RuO4 adsorbed on a full inhibitor layer of butyl(dimethylamino)dimethylsilane (bound by SiMe2(nBu)(NMe2) + H* → SiC6H15* + C2H7N; 2.1 per nm²) on a-SiO2 (4.1 OH/nm²) (1.45 nm² of surface per supercell) was studied in transition-state theory on HSE06-D3(BJ)//r2SCAN+rVV10 (remark: not checked against measurements; one patch of a glass that a learned potential made; the slab has a lower form; with estimated vibrations), where its molecular desorption activation energy from the local Arrhenius slope at 250 °C equals 0.52 eV, its log10 of the molecular desorption rate constant in s⁻¹ at 150 °C equals 9.2, its log10 of the molecular desorption rate constant in s⁻¹ at 250 °C equals 10.4 and its log10 of the molecular desorption rate constant in s⁻¹ at 350 °C equals 11.2.